Task: estimate the r²SCAN+D3(BJ)-ATM result for Li₄HfPtO₆ (C2, #5).
Answer: static dielectric constant 18.1

Q: What does HSE06 give for Fr₄Na₄Te₃Se (I4mm, #107) ([110] axis strained by +3%, remaining dimensions unchanged)?
A: The lowest optical phonon at the zone centre (negative if imaginary) is 24.90 cm⁻¹.

Q: What does GW (G0W0 from PBE) give for Na2CdZnF6 (Fm-3m)?
A: The calculated smallest direct gap is 6.038 eV.

Q: What does rVV10 give for chloromagnesite (MgCl₂) (under +1.8% shear between [11̄00] and [112̄0])?
A: The lowest optical phonon at the zone centre (negative if imaginary) is 150.8 cm⁻¹.

Q: What does LAK give for Mo₆SiAs (Pm3̄, #200)?
A: The volume is 15.3 Å³ per atom.

Task: estimate the HSE12+SOC result for LaHfNbO₆ (P3̄1c, #163) (-0.5% biaxial strain parallel to (0001)).
Answer: calculated band gap 5.89 eV

Q: What does r2SCAN give for chalcopyrite CuGaTe₂ ([100] axis strained by +3%, remaining dimensions unchanged)?
A: The lowest optical phonon at the zone centre (negative if imaginary) is 60.94 cm⁻¹.

Task: estimate the PET-OMat-S (machine-learned potential) result for Cd4SSe2Te (P3m1).
Answer: elastic constant C44 13.60 GPa, Poisson's ratio (Hill average) 0.341, longitudinal speed of sound in a polycrystal 3.490 km/s, transverse speed of sound in a polycrystal 1.716 km/s and elastic Debye temperature 183.7 K

Q: What does DD-RSH-CAM give for Cs2Ag2Cd2Te3Se (C2)?
A: The calculated smallest direct gap is 2.132 eV.

Task: estimate the r2SCAN result for monoclinic AlNbO₄ (+3% [010] uniaxial strain).
Answer: energy relative to the unstrained cell 8.893 meV/atom and uniaxial stress, positive in tension 7.977 GPa

Task: estimate the r2SCAN result for Gd₃ScO (Pm3̄m, #221) (+1.2% biaxial strain parallel to (001)) (remark: not the ground state).
Answer: lowest optical phonon at the zone centre (negative if imaginary) 85.48 cm⁻¹

Q: What does PBEsol give for Ga₃AlPSb₃ (R3m, #160)?
A: The volume is 26.5 Å³ per atom.

Q: What does MGGAC give for LiCu3O2 (P2) (remark: doubtful)?
A: The hole mass (harmonic mean over directions) is 0.664 m_e.

Q: What does r2SCAN give for InTaO₄ (Pnc2, #30)?
A: The lowest optical phonon at the zone centre (negative if imaginary) is 118.0 cm⁻¹, the mean lattice thermal conductivity at 300 K is 10.36 W/(m K) and the mean lattice thermal conductivity at 300 K with a single isotope of each element is 10.37 W/(m K).

Task: estimate the PBEsol+SOC result for SnGeSi4 (P3m1) (+1.6% uniaxial strain along [0001]).
Answer: density of states within about 0.4 eV of the Fermi level 0.115 states/eV per atom

Task: estimate the HSE06 result for CdAl4As4S (R3m) (+0.5% biaxial strain in the (10-10) plane).
Answer: calculated smallest direct gap 2.335 eV

Task: estimate the PBEsol result for L12 PtNi3 (Pm-3m) (+2% biaxial strain in the (110) plane).
Answer: lowest optical phonon at the zone centre (negative if imaginary) 145.8 cm⁻¹

Q: What does HSE12s give for HfV3P2 (I4mm)?
A: The volume is 13.7 Å³ per atom.

Q: What does PBEsol+SOC give for CrF₄ (P2₁/c, #14)?
A: The net magnetic moment is 0.40 μB per atom.

Q: What does Stillinger-Weber (force field) give for Cd3Zn4Se7 (R3m) (-2% biaxial strain in the (0001) plane)?
A: The volume is 24.1 Å³ per atom.

Q: What does PET-OMAD-S (machine-learned potential) give for chalcopyrite MgSnAs2 (I-42d) (remark: without LO-TO splitting)?
A: The highest zone-center phonon frequency is 280 cm⁻¹.

Task: estimate the r2SCAN result for ordered AlP₀.₇₅Sb₀.₂₅ (Amm2, #38).
Answer: lattice constant a 3.991 Å, lattice constant b 7.997 Å, lattice constant c 11.30 Å, density 2.971 g/cm³, mean distance to the nearest neighbour 2.408 Å and shortest distance from P to its first shell of neighbours 2.359 Å

Q: What does r²SCAN-L give for ScInSe₂ (P6₃/mmc, #194) (-2% biaxial strain parallel to (0001))?
A: The volume is 24.8 Å³ per atom.

Q: What does rVV10 give for TiSnTaSe₆ (P3m1, #156) (-2% biaxial strain parallel to (101̄0))?
A: The density of states within about 0.2 eV of the Fermi level is 0.376 states/eV per atom, the energy relative to the unstrained cell is 5.216 meV/atom and the mean in-plane stress, positive in tension is -1.837 GPa.